## Ba2CuO2I (Pmmn), (001) surface
r2SCAN+rVV10 results
ionization potential: 4.33 eV